rock-salt cesium iodide
functional: GGA-PBEsol
average electron effective mass: 0.34 m_0
measured: CsI (CsCl type, Pm-3m): electron mass = 0.96 m_e (polaron mass)